Formula; Symmetry; Method; Result
C13H8N2O5; P-1; r²SCAN+rVV10; "avg. Bader charge (C) 0.11 e; avg. Bader charge (H) 0.12 e; avg. Bader charge (O) -0.63 e; avg. Bader charge (N) 0.37 e"
FrRbO2; C2/c; r²SCAN+rVV10; "avg. Bader charge (Fr) 0.83 e; avg. Bader charge (Rb) 0.82 e; avg. Bader charge (O) -0.82 e"
KNpS3; Pm-3m; r²SCAN+rVV10; "avg. Bader charge (K) 0.87 e; avg. Bader charge (Np) 2.01 e; avg. Bader charge (S) -0.96 e"
CsNbMoO6; P3; DFT-r2SCAN; "avg. Bader charge (Cs) 0.93 e; avg. Bader charge (Nb) 2.79 e; avg. Bader charge (Mo) 2.82 e; avg. Bader charge (O) -1.09 e"
La3Rh6Sb2; Im-3m; DFT-r2SCAN; "avg. Bader charge (La) 1.28 e; avg. Bader charge (Rh) -0.55 e; avg. Bader charge (Sb) -0.24 e"
Sc6Si2Bi; Immm; DFT-r2SCAN; "avg. Bader charge (Sc) 1.06 e; avg. Bader charge (Si) -2.14 e; avg. Bader charge (Bi) -2.11 e"
Ca2Cu15Ga2; R-3m; DFT-r2SCAN; "avg. Bader charge (Ca) 1.40 e; avg. Bader charge (Cu) -0.20 e; avg. Bader charge (Ga) 0.10 e"
C12H8CdN2O3S2; P-1; r²SCAN+rVV10; "avg. Bader charge (N) -1.34 e; avg. Bader charge (H) 0.10 e; avg. Bader charge (Cd) 1.28 e; avg. Bader charge (C) 0.17 e; avg. Bader charge (O) -1.39 e; avg. Bader charge (S) 1.36 e"
SrMgCu; Immm; DFT-r2SCAN; "avg. Bader charge (Sr) 1.23 e; avg. Bader charge (Mg) 0.60 e; avg. Bader charge (Cu) -1.84 e"
Cu2Al5; C2/c; DFT-r2SCAN; "avg. Bader charge (Cu) -3.16 e; avg. Bader charge (Al) 1.26 e"
Co2ZnGa5; P42/m; DFT-r2SCAN; "avg. Bader charge (Co) -0.60 e; avg. Bader charge (Zn) 0.15 e; avg. Bader charge (Ga) 0.21 e"
Y3Mg2RhIr2Zn; Amm2; DFT-r2SCAN; "avg. Bader charge (Y) 1.65 e; avg. Bader charge (Mg) 1.45 e; avg. Bader charge (Rh) -2.56 e; avg. Bader charge (Ir) -2.57 e; avg. Bader charge (Zn) -0.14 e"